Calculated properties

## amorphous SiO2 with 4.1 OH per nm², reaction [C2H3O2]* + MoO2Cl2 → Cl* + [C2H3O2]MoO2Cl at a full inhibitor layer of acetic acid (bound by AcOH + OH* → C2H3O2* + H2O; 3.4 per nm²), less one molecule per cell,, 1.45 nm² cell, gas at 10 Pa
transition-state theory on HSE06-D3(BJ)//r2SCAN+rVV10 results
remark: not checked against measurements; one patch of a glass that a learned potential made; the slab has a lower form; with estimated vibrations
log10(k/s⁻¹) from the adsorbed state at 400 °C: 1.4